First-principles data

crystal  system  method  remark  ω_max of the defect (harmonic, host fixed) [cm-1]  Bader charge on that O atom [e]
interstitial O in amorphous InGaZnO4  charge -2, as an oxide ion, with O bonded to Ga at 1.87 Å, In at 2.11 Å, In at 2.11 Å  DFT (r2SCAN)  a learned potential made the glass  617  -1.29